{"formula": "TaAsO5", "sg": "P4/nmm", "case": "on the lattice of TaPO5", "xc": "mBJ", "theoretical minimum vertical band gap [eV]": 6.025}
{"formula": "CoSF", "sg": "P3m1", "case": "using the IrSF cell parameters", "xc": "rVV10", "theoretical minimum vertical band gap [eV]": 0.924}
{"formula": "Si4C3Ge", "sg": "I-42m", "case": "[001] axis strained uniaxially by +1.6%", "xc": "HSE06", "theoretical minimum vertical band gap [eV]": 0.900}
{"formula": "AuCu2SbS4", "sg": "I-42m", "case": "+1% uniaxial strain along [001]", "xc": "HSE06", "remark": "doubtful", "theoretical minimum vertical band gap [eV]": 0.536}
{"formula": "Zn2CdHgS3Se", "sg": "Amm2", "case": "+2.25% biaxial strain in the (100) plane", "xc": "LDA (VWN)", "remark": "doubtful: the gap is so narrow that the bands may be crossed or inverted", "theoretical minimum vertical band gap [eV]": 0.143}
{"formula": "AgNCO", "sg": "R-3", "case": "at 4 GPa", "xc": "PBEsol", "theoretical minimum vertical band gap [eV]": 2.893}
{"formula": "GaAl3P3Sb", "sg": "P3m1", "xc": "HSE06", "theoretical minimum vertical band gap [eV]": 0.584, "orientationally averaged effective hole mass (harmonic average) [mₑ]": 0.273, "Voigt–Reuss–Hill shear modulus [GPa]": 44.73, "polycrystalline Young's modulus (Hill) [GPa]": 112.6, "elastic constant C11 [GPa]": 141.9, "elastic constant C12 [GPa]": 48.77}
{"formula": "BaPdO3", "sg": "P6_3mc", "case": "[11-20] axis strained uniaxially by -2.4%", "xc": "LMBJ", "theoretical minimum vertical band gap [eV]": 3.001}
{"formula": "Hg4BeS4Se", "sg": "R3m", "xc": "HSE06", "theoretical minimum vertical band gap [eV]": 0.792, "orientationally averaged effective hole mass (harmonic average) [mₑ]": 0.218}
{"formula": "GaAl2N2P", "sg": "Cm", "xc": "HSE06", "theoretical minimum vertical band gap [eV]": 0.917}
{"formula": "SrCaF4", "sg": "Cmmm", "xc": "ωB97X", "theoretical minimum vertical band gap [eV]": 13.30}
{"formula": "rhombohedral InSe", "case": "at 6 GPa", "xc": "HSE06+D3(BJ)", "theoretical minimum vertical band gap [eV]": 1.438, "observed": "InSe (rhombohedral, R3m) at ambient pressure: smallest direct gap = 1.35 eV"}